First-principles data

formula	space group	system	method	remark	result
gaseous W(OEt)5	-	-	PBE0-D3(BJ)	-	dipole moment of the molecule, μ 1.22 D; energy of the highest occupied molecular orbital -4.63 eV; computed E_LUMO − E_HOMO 3.37 eV; ZPE 925.8 kJ mol⁻¹; standard absolute molar entropy, 298 K 679 J/(mol K); harmonic frequency of the mode with the highest IR intensity 1089 1/cm
Rh₃Te₂	Cmcm	relaxed using the r2SCAN functional, a the shortest axis and b the longest	HSE06 + Boltzmann transport with a constant mean free path	the same calculation in r2SCAN missed its lab check; the mean Hall coefficient's sign depends on the scattering that is assumed; so anisotropic that a polycrystal's value can lie far from the mean	initial slope dρ_H/dB of the ordinary Hall resistivity for B ∥ a at 295 K (negative if electron-like) -4.85 ×10⁻¹⁰ m³/C; low-field ordinary Hall constant at 295 K for a field applied along the b direction (positive if hole-like) 1.24 ×10⁻¹⁰ m³/C; ordinary part of the weak-field Hall coefficient at 295 K for H//c (RH < 0 if electron-like) 0.900 ×10⁻¹⁰ m³/C; 295 K ordinary Hall coeff. (low field, avg. over directions, − for electrons, + for holes) -0.902 ×10⁻¹⁰ m³/C
gas-phase reaction Ir(EtCp)(chd) → Ir(cyclo[C(CH2)CHCHCHCH])(chd) + CH3	-	chd: 1,3-cyclohexadiene	a collision-limit estimate on ωB97M-V//PBE0-D3(BJ) with Lindemann falloff	not checked against measurements	log10(k_max / s⁻¹) at 300 °C in 100 Pa N₂, with k_max an upper bound on the rate constant -12.1
second intermediate in the aqueous cleavage of the Si-Si bond of Si(SiH3)(OH)2-SiH3 (a cluster model of silicon) by water (helped by ethylenediamine)	-	3 further explicit waters, etchant at 1 mol/L, associative path; at this point: with the bond broken and a new group on the center	B3LYP-D4/C-PCM	-	Si–Si distance to the leaving group 4.134 Å
amorphous HfSiO₄ network	-	reaction Si-O + H2O → Si-OH + H-O of one molecule with one Si-O bond, for one 1.68 Å Si–O bond selected for low product energy, attacked Si coordinated by 4 O, leaving O by 2 Si, Si–O–Si angle 130°	r²SCAN on r²SCAN+rVV10 geometries	not checked against measurements; a learned potential made the glass; other bonds change too; the search is unsure in glasses with a metal	encounter complex energy relative to the infinitely separated molecule and glass -1.04 eV
an adatom of F on free-standing monolayer InSe	-	-	rev-vdW-DF2	-	stable defect charge q (EF = midgap) 1 e
La3PbC	Pm-3m	r2SCAN structure	HSE06 + Boltzmann transport with a constant mean free path	the same calculation in r2SCAN missed its lab check	effective carrier density derived from the magnitude of the averaged Hall coefficient at 295 K 0.760 ×10²² cm⁻³; Hall mobility at 295 K normalized to a 1 nm mean free path 3.22 cm²/Vs
asymmetric tilt boundary between (0 0 1) and (7̄ 7 2) planes of two fcc Cu grains rotated by 78.6° about [110]	-	-	r2SCAN	not checked against measurements; a lower structure may exist; may depend on the cell's size	GBE 0.68 J/m²
F_O in amorphous Ga-Zn oxide (Ga:Zn = 1:2)	-	fourfold O site in the pristine host, with Ga at 1.92 Å and Zn at 1.96, 1.99 and 2.09 Å	HSE06	a learned potential made the glass; not checked against measurements; one site in one model; includes a lasting rearrangement of the glass	reaction energy for filling the oxygen vacancy with ½F₂ (charge state 0 → +1, Fermi level at the CBM, negative if favorable) -3.59 eV; reaction energy for filling the oxygen vacancy with ½F₂ (charge state +2 → +1, Fermi level at the CBM, negative if favorable) -4.31 eV
Ca-Ti co-doped wurtzite GaN with 16.7% Ca and 16.7% Ti on the cation sites	-	stress-free, Ga₃₂Ca₈Ti₈N₄₈ SQS supercell, one configuration, monodomain	PBEsol	not checked against measurements	elastic tensor component C11 249 GPa; elastic tensor component C12 123 GPa; elastic tensor component C13 106 GPa; elastic tensor component C33 228 GPa; elastic tensor component C44 64 GPa
reaction Y(OH)(g) + e⁻ → Y⁺(g) + OH(g) + 2e⁻	-	-	CCSD(T)//ωB97X-D3(BJ)	not checked against measurements; a ground state's spin is unsure	thermodynamic energy threshold E_thr at 0 K 11.86 eV
N₂ on clean C54-TiSi₂(001)	-	adsorbed without dissociation, 0.64/nm²	r²SCAN+rVV10	not checked against measurements; the thin slab distorts; the surface is metastable, as it has a lower form; a bond of the surface opens	Ead (negative values indicate attraction to the surface) -0.95 eV
amorphous In-Ga mixed oxide with a molar In-to-Ga ratio of 1:5	-	O atom (bonded to 3 Ga; 3.27 Å from the defect) at an O vacancy (charge 0; the missing O was bonded to 3 Ga; nearest metals Ga at 1.5 Å, Ga at 1.6 Å, Ga at 2.3 Å, In at 3.1 Å and Ga at 3.4 Å)	HSE06 on r²SCAN geometries	such values missed their lab check; a learned potential made the glass	¹⁷O quadrupolar coupling constant C_Q 4.71 MHz
TaN(100) (cubic, clean, distorted)	-	C atom (in C2H6N; bonded to 3 H and N; one of 2 alike) of reacted SiMe3(NMe2) (split into C3H9Si (on N) and C2H6N (on Ta)), coverage = 0.65/nm2	PBEsol ΔSCF on r²SCAN+rVV10 geometries	its lab check passed, but had no case like this; the thin slab distorts; the surface is metastable, as it has a lower form; the slab is probably too thin, so it may be 0.4 eV off; other products may be lower	C 1s core-level binding energy (CLBE, Fermi-level reference, aligned to one measured peak) 285.80 eV
sublimation In2(C7H10F6NO2)2(Me)4(s) → In2(C7H10F6NO2)2(Me)4(g) (C7H10F6NO2 has SMILES COCCNCC([O-])(C(F)(F)F)C(F)(F)F)	-	molecular solid, P21/c, 2 f.u. per primitive cell	PBE0-D4//rev-vdW-DF2	the same calculation in rev-vdW-DF2 missed its lab check on differences between like compounds	ΔE_sub (static, no vibrations) 138.1 kJ mol⁻¹; ΔH_subl at T = 298 K 131.4 kJ mol⁻¹; D4 contribution to ΔE_sub (static) 140.7 kJ mol⁻¹
rutile GeO2	P42/mnm	interstitial Ta	HSE06	a lower state may be missing; spin-orbit coupling matters here, and is left out; less sure for a partly filled d or f shell; an unsure finite-size correction; the host's gap may be too narrow; this method missed its lab check	charge-state transition level (+5/+3) referenced to the VBM 2.12 eV; charge-state transition level (+5/+3) under the CBM 1.68 eV
Si(100)-(2×1), with one Cl on each dimer atom	-	etch step (*Ge)(*Si)SiCl2 + Cl(g) → (*Si)SiCl3 + *Ge• (Cl• breaking the Si-Ge back bond, from the Si side; once the site has reacted with 1 Cl2; Ge in place of one of the site's Si neighbours), 1.18 nm² cell	r²SCAN+rVV10	includes the strain of a crowded layer; without the halogen atom's spin-orbit coupling	ZPE correction to ETS (referenced to separated reactants) 0.01 eV; ΔZPE of adsorption before reaction 0.01 eV; zero-point correction to ΔEr, infinitely separated reactants to product 0.05 eV
tantalum disilicide	P6₂22	substitutional nickel on the silicon site	r2SCAN	-	Bader charge on Ni -0.45 e; local magnetic moment on Ni 0.0 μ_B; Ω_rel 0.1 Å3; closest Ni-Si contact 2.44 Å; closest Ni-Ta contact 2.65 Å
IGZO	P2/m	magnesium-fluorine pair (Mg_Zn–Fᵢ), Ga and Zn ordered in rows, charge 0, spin 1/2, about C1 symmetry, nucleus: O with 1 Ga at 1.88 Å and 2 Zn at 1.97 to 2.02 Å, 2.27 Å from the atom with the most spin	r²SCAN on HSE06 geometries	a lower, rearranged state exists	¹⁷O CQ -4.24 MHz; local spin population from Voronoi analysis 0.322 electrons
methylated amorphous SiO2 (a model of SiOCH), with 2.8 Si-CH3 and 1.4 OH per nm²	-	tricarbonyl(trimethylenemethane)ruthenium adsorbed on a full inhibitor layer of butyltrihydroxysilane (bound by Si(nBu)(OH)3 → SiC4H11O3* + H*; 2.8 per nm²), less one molecule per cell,, 1.45 nm² cell	rev-vdW-DF2//r²SCAN+rVV10	not checked against measurements; one patch of a glass that a learned potential made; the slab may have a lower form	molecular adsorption energy, E(surface + molecule) − E(surface) − E(molecule) -0.67 eV
w-aluminum nitride	-	interstitial gold atom	r²SCAN with HSE06 band edges	a lower state may be missing; a further charge may be stable	highest thermodynamically stable charge state 2 e; lowest stable defect charge state -1 e
dinickel silicide	Pnma	freestanding NW (wire axis ∥ [001], D = 0.64 nm), wire stoichiometry Ni₁₄Si₇, 21 atoms in the 1D unit cell	RPBE on rescaled r²SCAN geometries	this method missed its lab check on elements' work functions	workfunction ϕ 4.52 eV
gaseous AuF3	-	name: gold trifluoride	binary-encounter-Bethe (BEB) theory on Hartree-Fock orbitals with an ωB97M-V threshold	not checked against measurements; Hartree-Fock's electronic state may differ from DFT's	σ_max (total electron-impact ionization) 7.50 Å²; electron energy at which the ionization cross section peaks 114 eV
one N atom replacing one O atom in amorphous In-Ga-Zn oxide (In:Ga:Zn atomic ratio 5:1:6)	-	nearest neighbors of the original O atom: Zn (2.02 Å), In (2.14 Å), Zn (2.24 Å), In (2.36 Å)	DD-PBE0	a learned potential made the glass; not checked against measurements, and a related check on crystals missed; a single hole may be bound too weakly; one site in one model	effective correlation energy U -0.52 eV